DFT results

PET-MAD-S 1.6 (machine-learned potential) predicts that tetragonal MoNb2W3 [P4/mmm, no. 123] has a cell volume per atom of 16.6 A^3/atom.